Computed values

With PBEsol, Reuss's bound at 300 K, we obtain for rhenium dinitride (ReN2) (P2_1/c, monoclinic) a PBEsol-calculated K_Reuss at 300 K of 396.0 GPa.